Simulation summary

We ran r²SCAN+rVV10 on a freestanding (101)-oriented Hf0.5Zr0.5O2 thin film 8 cation layers thick, cut from the ferroelectric orthorhombic Pca2_1 phase (polar axis c, Hf and Zr in alternate planes, with 1 × (O added as a peroxide) on each face per 37 Å² cell) (remark: not checked against measurements) and found that its energy of the crystal that it was cut from relative to the bulk monoclinic (P21/c) phase is 38.7 meV per cation. We ran r²SCAN+rVV10 on a free-standing (010) film of 6 cation layers cut from non-polar orthorhombic (Pbcn) ZrO2 (indexed on a 5.0 × 5.6 × 5.2 Å cell, with 2 H2O taken up on each face per 26 Å² cell) (remark: not checked against measurements) and found that its energy of the crystal that it was cut from relative to the bulk monoclinic (P21/c) phase is 142.5 meV per cation.